Relaxed structures from a DFT study of Zr on Au's site at the 1/2⟨110⟩ edge dislocation in Au (Fm-3m)

They can include metastable forms and reference structures, such as a clean host or a free molecule. Learned potentials proposed many of the starting structures, and made any amorphous part.

The defect in the dipole's cell (Au743Zr), relaxed in PBEsol with the first 502 atoms held:
744
Lattice="45.2454 0 0 0.075 28.1256 2.5003 0 0 10.0012" pbc="T T T"
Au 23.876 1.319 0.722
Au 17.816 1.442 0.676
Au 20.855 1.407 0.688
Au 36.059 7.801 0.727
Au 38.954 7.782 0.73
Au 41.85 7.791 0.73
Au 44.748 7.834 0.726
Au 2.397 7.917 0.72
Au 30.279 7.947 0.721
Au 33.164 7.853 0.723
Au 5.265 8.04 0.729
Au 27.429 8.082 0.746
Au 32.926 0.916 0.844
Au 29.917 1.037 0.81
Au 26.898 1.184 0.766
Au 8.085 8.195 0.786
Au 24.631 8.24 0.828
Au 35.927 0.839 0.863
Au 38.932 0.809 0.869
Au 41.935 0.827 0.868
Au 44.934 0.892 0.854
Au 10.857 8.327 0.906
Au 21.872 8.342 0.965
Au 19.122 8.338 1.106
Au 13.607 8.359 1.054
Au 16.362 8.323 1.15
Au 13.216 3.692 1.431
Au 16.287 3.703 1.404
Au 19.368 3.695 1.414
Au 7.133 3.493 1.539
Au 25.469 3.533 1.517
Au 10.166 3.622 1.484
Au 22.427 3.647 1.46
Au 37.453 3.122 1.637
Au 40.42 3.116 1.639
Au 1.121 3.234 1.616
Au 34.482 3.171 1.627
Au 43.388 3.154 1.634
Au 31.498 3.261 1.604
Au 4.117 3.352 1.584
Au 28.494 3.389 1.567
Au 40.397 10.148 1.553
Au 0.866 10.234 1.57
Au 34.683 10.187 1.561
Au 37.539 10.153 1.553
Au 43.256 10.17 1.56
Au 31.834 10.263 1.575
Au 29.002 10.393 1.602
Au 26.188 10.561 1.65
Au 31.97 17.425 1.588
Au 23.378 10.706 1.72
Au 29.161 17.584 1.653
Au 26.344 17.747 1.695
Au 20.657 17.926 1.733
Au 23.508 17.863 1.718
Au 17.758 10.766 1.849
Au 20.563 10.766 1.799
Au 14.734 5.961 2.128
Au 17.836 5.956 2.11
Au 38.998 19.779 2.141
Au 11.62 5.932 2.216
Au 20.948 5.943 2.174
Au 41.756 19.746 2.212
Au 36.24 19.755 2.214
Au 27.104 5.74 2.337
Au 8.536 5.837 2.303
Au 24.056 5.868 2.272
Au 38.944 5.437 2.425
Au 33.065 5.519 2.405
Au 36.009 5.46 2.419
Au 41.877 5.451 2.424
Au 44.818 5.5 2.414
Au 2.53 5.586 2.391
Au 30.101 5.614 2.378
Au 5.511 5.705 2.356
Au 36.143 12.547 2.391
Au 38.978 12.531 2.381
Au 41.815 12.536 2.389
Au 33.307 12.6 2.413
Au 44.653 12.575 2.41
Au 30.476 12.711 2.441
Au 33.491 19.775 2.359
Au 22.379 27.209 2.439
Au 19.377 27.273 2.427
Au 27.656 12.873 2.475
Au 24.837 13.035 2.514
Au 30.725 19.9 2.486
Au 28.402 26.956 2.511
Au 25.385 27.099 2.469
Au 22.01 13.134 2.558
Au 19.182 13.169 2.596
Au 27.915 20.058 2.553
Au 25.055 20.183 2.568
Au 22.166 20.265 2.566
Au 34.444 26.711 2.595
Au 37.478 26.663 2.615
Au 40.525 26.657 2.618
Au 43.558 26.692 2.604
Au 31.423 26.814 2.557
Au 25.387 1.255 3.243
Au 16.292 1.444 3.176
Au 19.338 1.43 3.18
Au 22.366 1.37 3.203
Au 34.611 7.822 3.225
Au 37.507 7.788 3.229
Au 40.402 7.783 3.231
Au 43.299 7.808 3.229
Au 0.952 7.87 3.223
Au 31.719 7.895 3.221
Au 3.836 7.973 3.221
Au 28.848 8.009 3.228
Au 6.682 8.115 3.25
Au 37.576 14.929 3.191
Au 40.396 14.923 3.191
Au 43.222 14.935 3.221
Au 34.75 14.954 3.222
Au 1.189 0.941 3.341
Au 31.423 0.972 3.329
Au 28.408 1.109 3.289
Au 26.023 8.162 3.279
Au 9.475 8.27 3.34
Au 31.921 15.035 3.265
Au 29.1 15.185 3.305
Au 26.282 15.355 3.34
Au 37.429 0.818 3.367
Au 40.434 0.812 3.369
Au 34.427 0.872 3.356
Au 43.435 0.854 3.363
Au 23.248 8.304 3.393
Au 20.619 15.545 3.396
Au 23.454 15.48 3.37
Au 26.699 22.46 3.42
Au 20.78 22.63 3.375
Au 23.728 22.563 3.391
Au 12.233 8.358 3.48
Au 20.498 8.352 3.541
Au 32.772 22.21 3.542
Au 29.707 22.328 3.465
Au 14.983 8.34 3.616
Au 17.743 8.322 3.647
Au 35.89 22.15 3.642
Au 38.996 22.143 3.688
Au 42.1 22.137 3.65
Au 14.748 3.701 3.913
Au 17.829 3.701 3.905
Au 20.9 3.68 3.934
Au 38.993 17.333 3.942
Au 26.984 3.461 4.044
Au 23.95 3.597 3.988
Au 11.689 3.666 3.956
Au 36.191 17.332 3.975
Au 41.794 17.321 3.974
Au 33.377 17.372 4.049
Au 35.969 3.141 4.133
Au 38.937 3.113 4.139
Au 41.903 3.13 4.138
Au 32.992 3.211 4.118
Au 44.876 3.189 4.128
Au 2.616 3.289 4.102
Au 29.999 3.321 4.088
Au 5.622 3.421 4.063
Au 38.968 10.148 4.053
Au 33.257 10.219 4.068
Au 36.11 10.166 4.057
Au 41.827 10.155 4.056
Au 44.685 10.196 4.064
Au 2.288 10.285 4.078
Au 30.415 10.321 4.086
Au 27.593 10.475 4.123
Au 30.565 17.499 4.123
Au 24.784 10.642 4.183
Au 27.755 17.67 4.177
Au 24.928 17.812 4.209
Au 22.084 17.901 4.227
Au 28.315 24.678 4.233
Au 25.305 24.813 4.193
Au 22.317 24.912 4.167
Au 21.971 10.748 4.261
Au 19.159 10.769 4.331
Au 34.391 24.435 4.345
Au 31.345 24.536 4.287
Au 16.359 10.767 4.351
Au 37.457 24.402 4.385
Au 40.539 24.396 4.389
Au 43.604 24.415 4.355
Au 16.286 5.958 4.608
Au 19.389 5.955 4.633
Au 22.508 5.913 4.725
Au 13.179 5.955 4.667
Au 37.617 19.772 4.662
Au 40.378 19.768 4.66
Au 7.017 5.772 4.833
Au 25.588 5.808 4.809
Au 10.07 5.893 4.764
Au 34.866 19.752 4.785
Au 37.477 5.444 4.924
Au 40.41 5.44 4.926
Au 1.049 5.539 4.904
Au 34.539 5.485 4.914
Au 43.346 5.471 4.921
Au 4.016 5.642 4.875
Au 31.586 5.562 4.893
Au 28.608 5.674 4.86
Au 37.561 12.536 4.884
Au 40.396 12.53 4.883
Au 43.234 12.549 4.899
Au 31.89 12.647 4.927
Au 34.725 12.567 4.901
Au 32.112 19.827 4.929
Au 20.878 27.247 4.931
Au 29.065 12.788 4.957
Au 26.247 12.959 4.994
Au 23.424 13.094 5.036
Au 29.327 19.981 5.028
Au 29.913 26.883 5.034
Au 26.892 27.03 4.989
Au 23.88 27.16 4.952
Au 20.595 13.158 5.079
Au 26.49 20.126 5.065
Au 23.612 20.23 5.068
Au 20.719 20.291 5.065
Au 35.959 26.681 5.108
Au 39.002 26.655 5.119
Au 42.045 26.668 5.114
Au 32.934 26.756 5.078
Au 23.876 1.319 5.722
Au 17.816 1.442 5.676
Au 20.855 1.407 5.689
Au 36.059 7.801 5.728
Au 38.954 7.782 5.73
Au 41.85 7.791 5.731
Au 44.748 7.834 5.727
Au 2.397 7.917 5.721
Au 30.279 7.947 5.722
Au 33.164 7.853 5.723
Au 5.265 8.04 5.729
Au 27.429 8.082 5.746
Au 36.164 14.937 5.704
Au 38.986 14.925 5.687
Au 41.808 14.925 5.704
Au 33.335 14.985 5.743
Au 32.926 0.916 5.845
Au 29.917 1.037 5.81
Au 26.898 1.184 5.767
Au 8.085 8.195 5.787
Au 24.631 8.24 5.829
Au 30.51 15.104 5.785
Au 27.692 15.272 5.823
Au 35.927 0.839 5.863
Au 38.932 0.809 5.869
Au 41.935 0.827 5.868
Au 44.934 0.892 5.855
Au 10.857 8.327 5.907
Au 24.869 15.425 5.856
Au 22.037 15.52 5.884
Au 28.197 22.396 5.94
Au 25.21 22.516 5.904
Au 22.252 22.601 5.881
Au 21.872 8.342 5.966
Au 31.232 22.263 5.999
Au 19.122 8.338 6.106
Au 13.607 8.359 6.054
Au 34.329 22.172 6.093
Au 16.362 8.323 6.15
Au 37.445 22.144 6.176
Au 40.547 22.138 6.18
Au 13.216 3.692 6.431
Au 16.287 3.703 6.404
Au 19.368 3.695 6.415
Au 7.133 3.493 6.54
Au 25.469 3.533 6.517
Au 10.166 3.622 6.485
Au 22.427 3.648 6.46
Au 34.785 17.342 6.51
Au 37.594 17.333 6.451
Au 40.392 17.327 6.451
Au 37.453 3.122 6.637
Au 40.42 3.116 6.64
Au 1.121 3.234 6.617
Au 34.482 3.171 6.628
Au 43.388 3.154 6.635
Au 31.498 3.261 6.605
Au 4.117 3.352 6.585
Au 28.494 3.389 6.568
Au 40.397 10.148 6.554
Au 0.866 10.234 6.57
Au 34.683 10.187 6.562
Au 37.539 10.153 6.554
Au 43.256 10.17 6.56
Au 31.834 10.263 6.576
Au 29.002 10.393 6.602
Au 26.188 10.561 6.65
Au 31.97 17.425 6.588
Au 23.378 10.706 6.721
Au 29.161 17.584 6.653
Au 26.344 17.747 6.696
Au 20.657 17.926 6.733
Au 23.508 17.863 6.719
Au 26.807 24.749 6.711
Au 20.829 24.947 6.661
Au 23.809 24.867 6.678
Au 17.758 10.766 6.85
Au 20.563 10.766 6.8
Au 32.866 24.478 6.816
Au 29.828 24.605 6.759
Au 35.921 24.412 6.869
Au 38.999 24.397 6.892
Au 42.075 24.399 6.876
Au 14.734 5.961 7.129
Au 17.836 5.956 7.11
Au 38.998 19.779 7.141
Au 11.62 5.933 7.217
Au 20.948 5.943 7.175
Au 41.756 19.746 7.212
Au 36.24 19.755 7.215
Au 27.104 5.74 7.338
Au 8.536 5.837 7.304
Au 24.056 5.868 7.272
Au 38.944 5.437 7.426
Au 33.065 5.519 7.405
Au 36.009 5.46 7.42
Au 41.877 5.451 7.425
Au 44.818 5.5 7.414
Au 2.53 5.586 7.392
Au 30.101 5.614 7.378
Au 5.511 5.705 7.356
Au 36.143 12.547 7.391
Au 38.978 12.531 7.381
Au 41.815 12.536 7.39
Au 33.307 12.6 7.414
Au 44.653 12.575 7.411
Au 30.476 12.711 7.442
Au 33.491 19.775 7.36
Au 22.379 27.209 7.44
Au 19.377 27.273 7.427
Au 27.656 12.873 7.475
Au 24.837 13.035 7.515
Au 30.725 19.9 7.486
Au 28.402 26.956 7.511
Au 25.385 27.099 7.47
Au 22.01 13.134 7.559
Au 19.182 13.169 7.597
Au 27.915 20.058 7.553
Au 25.055 20.183 7.569
Au 22.166 20.265 7.567
Au 34.444 26.711 7.596
Au 37.478 26.663 7.616
Au 40.525 26.657 7.619
Au 43.558 26.692 7.604
Au 31.423 26.814 7.557
Au 25.387 1.255 8.244
Au 16.292 1.444 8.177
Au 19.338 1.43 8.18
Au 22.366 1.37 8.203
Au 34.611 7.822 8.226
Au 37.507 7.788 8.23
Au 40.402 7.783 8.231
Au 43.299 7.808 8.229
Au 0.952 7.87 8.224
Au 31.719 7.895 8.221
Au 3.836 7.973 8.222
Au 28.848 8.009 8.229
Au 37.576 14.929 8.192
Au 40.396 14.923 8.192
Au 43.222 14.935 8.222
Au 34.75 14.954 8.223
Au 1.189 0.941 8.341
Au 31.423 0.972 8.329
Au 28.408 1.109 8.289
Au 6.682 8.115 8.25
Au 26.023 8.162 8.279
Au 9.475 8.27 8.34
Au 31.921 15.035 8.265
Au 29.1 15.185 8.305
Au 26.282 15.355 8.34
Au 37.429 0.818 8.367
Au 40.434 0.812 8.37
Au 34.427 0.872 8.356
Au 43.435 0.854 8.364
Au 23.248 8.304 8.393
Au 20.619 15.545 8.397
Au 23.454 15.48 8.37
Au 26.699 22.46 8.421
Au 20.78 22.63 8.375
Au 23.728 22.563 8.391
Au 12.233 8.358 8.481
Au 20.498 8.352 8.541
Au 32.772 22.21 8.542
Au 29.707 22.328 8.466
Au 14.983 8.34 8.616
Au 17.743 8.322 8.647
Au 35.89 22.15 8.642
Au 38.996 22.143 8.689
Au 42.1 22.137 8.651
Au 14.749 3.701 8.913
Au 17.829 3.701 8.905
Au 20.9 3.68 8.934
Au 38.993 17.333 8.942
Au 26.984 3.461 9.044
Au 23.95 3.597 8.989
Au 11.689 3.666 8.957
Au 36.191 17.332 8.975
Au 41.794 17.321 8.975
Au 35.969 3.141 9.134
Au 38.937 3.113 9.139
Au 41.903 3.13 9.139
Au 32.992 3.211 9.118
Au 44.876 3.189 9.128
Au 2.616 3.289 9.102
Au 29.999 3.321 9.088
Au 5.622 3.421 9.064
Au 38.968 10.148 9.053
Au 33.257 10.219 9.068
Au 36.11 10.166 9.057
Au 41.827 10.155 9.056
Au 44.685 10.196 9.065
Au 2.288 10.285 9.078
Au 30.415 10.321 9.087
Au 27.593 10.475 9.123
Au 33.377 17.372 9.05
Au 30.565 17.499 9.123
Au 24.784 10.642 9.183
Au 27.755 17.67 9.177
Au 24.928 17.812 9.209
Au 22.084 17.901 9.227
Au 28.315 24.678 9.234
Au 25.305 24.813 9.193
Au 22.317 24.912 9.168
Au 21.971 10.748 9.261
Au 19.159 10.769 9.332
Au 34.391 24.435 9.345
Au 31.345 24.536 9.287
Au 16.359 10.767 9.352
Au 37.457 24.402 9.386
Au 40.539 24.396 9.389
Au 43.604 24.415 9.355
Au 16.286 5.958 9.609
Au 19.389 5.955 9.633
Au 22.508 5.913 9.726
Au 13.179 5.955 9.667
Au 37.617 19.772 9.662
Au 40.378 19.768 9.66
Au 7.017 5.772 9.833
Au 25.588 5.808 9.81
Au 10.07 5.893 9.765
Au 34.866 19.752 9.786
Au 37.477 5.444 9.924
Au 40.41 5.44 9.926
Au 1.049 5.539 9.905
Au 34.539 5.485 9.914
Au 43.346 5.471 9.921
Au 4.016 5.642 9.875
Au 31.586 5.562 9.893
Au 28.608 5.674 9.86
Au 37.561 12.536 9.884
Au 40.396 12.53 9.884
Au 43.234 12.549 9.9
Au 31.89 12.647 9.928
Au 34.725 12.567 9.902
Au 32.112 19.827 9.929
Au 20.878 27.247 9.932
Au 29.065 12.788 9.958
Au 26.247 12.959 9.995
Au 23.424 13.094 10.037
Au 29.327 19.981 10.028
Au 29.913 26.883 10.034
Au 26.892 27.03 9.989
Au 23.88 27.16 9.953
Au 20.595 13.158 10.08
Au 26.49 20.126 10.065
Au 23.612 20.23 10.069
Au 20.719 20.291 10.066
Au 35.959 26.681 10.109
Au 39.002 26.655 10.119
Au 42.045 26.668 10.114
Au 32.934 26.756 10.078
Au 36.164 14.937 10.705
Au 38.986 14.925 10.688
Au 41.808 14.925 10.704
Au 33.335 14.985 10.744
Au 30.51 15.104 10.786
Au 27.692 15.272 10.824
Au 24.869 15.425 10.856
Au 22.037 15.52 10.884
Au 28.197 22.396 10.941
Au 25.21 22.516 10.904
Au 22.252 22.601 10.882
Au 31.232 22.263 10.999
Au 34.329 22.172 11.094
Au 37.445 22.144 11.176
Au 40.547 22.138 11.18
Au 34.785 17.342 11.511
Au 37.594 17.333 11.451
Au 40.392 17.327 11.451
Au 26.807 24.749 11.712
Au 20.829 24.947 11.661
Au 23.809 24.867 11.679
Au 32.866 24.478 11.817
Au 29.828 24.605 11.759
Au 35.921 24.412 11.87
Au 38.999 24.397 11.892
Au 42.075 24.399 11.877
Au 8.725 1.291 0.734
Au 11.74 1.39 0.699
Au 14.775 1.443 0.682
Au 2.688 1.007 0.826
Au 5.707 1.144 0.782
Au 3.705 10.349 1.589
Au 6.525 10.511 1.629
Au 0.768 17.393 1.59
Au 9.333 10.67 1.692
Au 3.578 17.543 1.657
Au 6.387 17.695 1.707
Au 9.23 17.836 1.723
Au 12.094 17.905 1.741
Au 14.945 17.947 1.74
Au 17.802 17.948 1.741
Au 12.148 10.764 1.77
Au 14.959 10.773 1.837
Au 2.242 12.673 2.435
Au 44.505 19.751 2.359
Au 10.371 27.182 2.449
Au 13.38 27.272 2.434
Au 16.373 27.289 2.426
Au 5.064 12.825 2.466
Au 7.882 12.992 2.505
Au 10.707 13.115 2.546
Au 2.021 19.864 2.495
Au 4.34 26.926 2.53
Au 7.365 27.061 2.482
Au 13.537 13.168 2.585
Au 16.36 13.175 2.607
Au 4.826 20.02 2.55
Au 7.695 20.15 2.572
Au 10.578 20.248 2.57
Au 13.488 20.3 2.556
Au 16.38 20.318 2.569
Au 19.271 20.307 2.565
Au 1.33 26.781 2.569
Au 10.233 1.343 3.22
Au 13.252 1.421 3.188
Au 4.197 1.072 3.305
Au 7.216 1.217 3.263
Au 0.807 15.003 3.263
Au 3.632 15.144 3.304
Au 6.449 15.308 3.345
Au 9.273 15.44 3.381
Au 12.106 15.533 3.395
Au 14.944 15.567 3.409
Au 17.783 15.566 3.412
Au 6.045 22.423 3.43
Au 9.016 22.544 3.415
Au 11.975 22.615 3.379
Au 14.915 22.656 3.372
Au 17.845 22.661 3.371
Au 3.033 22.292 3.48
Au 45.213 22.181 3.558
Au 8.648 3.564 4.013
Au 5.117 10.426 4.105
Au 44.607 17.345 4.051
Au 2.175 17.46 4.126
Au 7.929 10.595 4.157
Au 10.74 10.729 4.229
Au 4.984 17.63 4.184
Au 7.808 17.781 4.214
Au 10.656 17.885 4.23
Au 13.513 17.937 4.241
Au 19.229 17.94 4.239
Au 16.372 17.95 4.242
Au 4.431 24.64 4.248
Au 7.44 24.78 4.204
Au 10.435 24.889 4.174
Au 13.411 24.959 4.161
Au 16.377 24.987 4.159
Au 19.344 24.971 4.158
Au 13.556 10.775 4.308
Au 1.403 24.503 4.302
Au 43.131 19.734 4.783
Au 0.826 12.616 4.922
Au 3.654 12.744 4.949
Au 0.636 19.794 4.932
Au 11.871 27.23 4.938
Au 14.87 27.28 4.929
Au 17.876 27.288 4.927
Au 6.472 12.909 4.986
Au 9.293 13.053 5.031
Au 3.42 19.942 5.034
Au 2.839 26.845 5.049
Au 5.858 26.994 5.004
Au 8.87 27.137 4.956
Au 12.122 13.148 5.066
Au 14.95 13.175 5.099
Au 17.771 13.171 5.106
Au 6.24 20.09 5.075
Au 9.132 20.202 5.078
Au 12.047 20.277 5.07
Au 14.929 20.312 5.066
Au 17.826 20.315 5.065
Au 45.068 26.73 5.089
Au 8.725 1.285 5.739
Au 11.74 1.388 5.701
Au 14.77 1.438 5.68
Au 44.637 14.959 5.743
Au 2.692 1.002 5.824
Au 5.708 1.142 5.784
Au 2.219 15.064 5.783
Au 5.037 15.227 5.824
Au 7.857 15.386 5.86
Au 10.692 15.499 5.883
Au 13.529 15.555 5.903
Au 16.366 15.567 5.912
Au 19.201 15.558 5.906
Au 7.535 22.481 5.919
Au 10.501 22.576 5.89
Au 13.446 22.637 5.872
Au 19.312 22.65 5.872
Au 16.379 22.662 5.871
Au 1.511 22.23 6.014
Au 4.546 22.356 5.952
Au 43.657 22.15 6.106
Au 43.2 17.324 6.511
Au 3.705 10.348 6.588
Au 6.525 10.508 6.629
Au 0.769 17.391 6.59
Au 9.334 10.666 6.694
Au 3.576 17.541 6.657
Au 6.392 17.709 6.701
Au 9.23 17.824 6.713
Au 12.084 17.914 6.736
Au 14.944 17.945 6.741
Au 17.801 17.947 6.741
Au 5.943 24.713 6.723
Au 8.942 24.845 6.675
Au 11.921 24.93 6.664
Au 14.891 24.976 6.659
Au 17.86 24.983 6.657
Au 12.147 10.762 6.771
Au 14.962 10.769 6.835
Au 45.129 24.451 6.828
Au 2.923 24.567 6.774
Au 2.241 12.672 7.435
Au 44.504 19.749 7.361
Au 13.369 27.26 7.432
Au 16.372 27.289 7.426
Au 5.061 12.818 7.464
Au 7.882 12.99 7.504
Au 10.708 13.115 7.546
Au 2.021 19.861 7.488
Au 4.35 26.918 7.527
Au 7.368 27.06 7.483
Au 10.369 27.18 7.45
Au 13.543 13.156 7.583
Au 16.362 13.175 7.607
Au 4.822 20.018 7.573
Au 7.692 20.15 7.583
Au 10.578 20.242 7.577
Au 13.488 20.297 7.58
Au 16.379 20.316 7.561
Au 19.271 20.306 7.565
Au 1.331 26.781 7.57
Au 10.232 1.343 8.219
Au 13.253 1.42 8.187
Au 4.199 1.07 8.304
Au 7.217 1.216 8.262
Au 0.808 15.003 8.265
Au 3.629 15.142 8.304
Au 6.442 15.299 8.338
Au 9.274 15.447 8.373
Au 12.116 15.522 8.39
Au 14.948 15.564 8.41
Au 17.783 15.566 8.413
Au 6.027 22.433 8.43
Au 9.024 22.524 8.408
Au 11.987 22.623 8.373
Au 14.914 22.654 8.373
Au 17.845 22.659 8.371
Au 3.033 22.292 8.482
Au 45.215 22.182 8.555
Au 8.648 3.567 9.01
Au 5.117 10.425 9.107
Au 44.608 17.345 9.051
Au 2.175 17.461 9.128
Au 7.928 10.596 9.158
Au 10.74 10.729 9.23
Au 4.984 17.628 9.181
Au 7.809 17.78 9.212
Au 10.654 17.886 9.232
Au 13.513 17.934 9.238
Au 19.228 17.939 9.238
Au 16.372 17.95 9.243
Au 7.446 24.774 9.203
Au 10.434 24.883 9.176
Au 13.41 24.961 9.164
Au 16.377 24.986 9.156
Au 19.344 24.97 9.159
Au 13.555 10.775 9.309
Au 1.403 24.504 9.3
Au 4.431 24.644 9.252
Au 43.122 19.733 9.784
Au 0.826 12.615 9.923
Au 3.654 12.743 9.949
Au 0.624 19.794 9.93
Au 11.869 27.226 9.94
Au 14.872 27.281 9.927
Au 17.875 27.287 9.926
Au 6.472 12.91 9.986
Au 9.293 13.06 10.027
Au 3.396 19.944 10.037
Au 2.839 26.847 10.049
Au 5.861 26.988 10.006
Au 8.871 27.127 9.964
Au 12.122 13.149 10.067
Au 14.951 13.172 10.1
Au 17.771 13.172 10.107
Au 6.256 20.09 10.074
Zr 9.136 20.189 10.075
Au 12.027 20.279 10.071
Au 14.951 20.312 10.067
Au 17.833 20.315 10.065
Au 45.067 26.729 10.089
Au 44.638 14.959 10.743
Au 2.221 15.064 10.787
Au 5.039 15.225 10.823
Au 7.86 15.386 10.859
Au 10.69 15.5 10.883
Au 13.528 15.552 10.9
Au 16.365 15.567 10.916
Au 19.201 15.559 10.907
Au 7.55 22.474 10.912
Au 10.495 22.573 10.893
Au 13.445 22.641 10.877
Au 16.38 22.663 10.871
Au 19.311 22.651 10.873
Au 1.505 22.228 11.014
Au 4.545 22.36 10.957
Au 43.657 22.149 11.106
Au 43.199 17.323 11.511
Au 5.932 24.719 11.729
Au 8.941 24.838 11.687
Au 11.933 24.943 11.674
Au 14.894 24.979 11.659
Au 17.859 24.984 11.658
Au 45.128 24.45 11.829
Au 2.917 24.569 11.774
